{"compound": "monolayer GaS on HfN(100)", "method": "r2SCAN+rVV10", "remark": "the sheet didn't stay whole", "unrelaxed work of adhesion [J m⁻²]": 1.911, "interfacial separation d_int [Å]": 2.694, "work function Φ of the contact [eV]": 2.247, "sheet-induced vacuum level shift [eV]": 1.826}
{"compound": "ZrNi2Si2 on GaAs(001)", "method": "r2SCAN with HSE06 band edges", "remark": "this method failed its lab check", "Φ_Bn [eV]": 0.75, "Φ_Bp [eV]": 0.48}